crystal; symmetry; functional; result
monoclinic FeSbO₃; P2₁/c, no. 14; r2SCAN+U; atomic volume 15.4 A^3/atom
tetragonal Cd₇S₆Cl₂; P-4m2, no. 115; r2SCAN+rVV10; "ρ 4.56 g/cm³; decomposition energy ΔE_d (compound minus competing phases) 25 meV/atom; cohesive energy 2.92 eV per atom"